DFT results

BeAlSiP3 (Cc)
functional: DFT-r2SCAN
remark: doubtful
effective mass of electrons: 0.35 m0

cubic IrZrP (F4̄3m)
functional: DFT-r2SCAN
effective mass of electrons: 0.19 m0

Cs6OS2 (P-3m1)
functional: optPBE-vdW
effective mass of electrons: 0.35 m0

Sb2GaN2As (P3m1)
functional: DFT-HSE06
effective mass of electrons: 0.50 m0

rhombohedral MgCN₂ (R3̄m), at 8 GPa
functional: DFT-PBEsol
effective mass of electrons: 0.96 m0

monoclinic HgZnMgO₃ (P2/m)
functional: DFT-PBEsol
effective mass of electrons: 0.32 m0

tetragonal Ag₂Ba₂SeTeBr₂ (P4mm)
functional: HISS+SOC
effective mass of electrons: 0.35 m0

trigonal RhLi₂O₂F (P3̄m1)
functional: DFT-r2SCAN
effective mass of electrons: 1.38 m0